[r²SCAN+rVV10] Pb3SnIn2Fe6 (space group Imm2), at 6 GPa (remark: not the ground state): density of states within about 0.4 eV of the Fermi level = 0.500 states/eV per atom, spin polarisation near the Fermi level = -26.22 %, largest spin moment on one atom = 2.510 μB
[rMS-RPBEl] CuRu9Fe2 (space group P4/mmm): density of states within about 0.4 eV of the Fermi level = 1.105 states/eV per atom, spin polarisation near the Fermi level = -0.08 %, largest spin moment on one atom = 2.240 μB
[SOGGA] Ag2InSeS2 (space group Cc) (remark: doubtful: the average over energy may be far from the value at the Fermi level itself, and can even change the other way): density of states within about 0.4 eV of the Fermi level = 0.482 states/eV per atom
[optPBE-vdW] Al8Pt4RhIr (space group P2/m): density of states within about 0.4 eV of the Fermi level = 0.178 states/eV per atom